MgCdSTe (R3m), -0.5% biaxial strain in the (11-20) plane
functional: PBE
lattice constant a: 4.337 Å
lattice constant c: 21.46 Å
density: 4.204 g/cm³
mean distance to the nearest neighbour: 2.620 Å
shortest distance from Te to its first shell of neighbours: 2.781 Å
longest distance from Te to its first shell of neighbours: 2.815 Å

ScMn2Sb2 (P-3m1), +2.4% biaxial strain in the (0001) plane
functional: PW91
magnetic moment: 0.0 μB per atom

Co$_4$B$_3$ (C2/c)
functional: LDA
calculated band gap: 0.0 eV

HfTi3N4 (R-3m)
functional: SCAN
density of states within about 0.2 eV of the Fermi level: 0.379 states/eV per atom

CuSiC (F$\bar{4}$3m)
functional: TPSS
density of states within about 0.2 eV of the Fermi level: 0.497 states/eV per atom
mean Fermi velocity: 6.421 10⁵ m/s

rock-salt titanium nitride (Fm$\bar{3}$m), -0.8% uniaxial strain along [111]
functional: r²SCAN
density of states within about 0.2 eV of the Fermi level: 0.396 states/eV per atom
mean Fermi velocity: 7.458 10⁵ m/s

Eu3Ag8Sn3 (Pnnm)
functional: PBE+U
formation energy: -0.3 eV per atom

Ca2TiSnO6 (P4/mmm)
functional: rigid-ion Morse (force field)
remark: without LO-TO splitting
highest zone-center phonon: 861 cm⁻¹